PBEsol on HSE06 geometries gives Mg_Hf–Ta_Hf in Hf1 O4 Zr1 [Pc] (polar orthorhombic phase, Hf and Zr in alternate (001) planes, charge 0, spin 1/2, about C1 symmetry, nucleus: Ta with 7 O at 1.87 to 2.26 Å, part of the defect, 3.76 Å from the atom with the most spin) (remark: transition-metal guests' couplings missed their lab check; the isotropic part lacks core polarization) an axial ¹⁸¹Ta hyperfine coupling b (A∥ = a + 2b) of -0.30 MHz.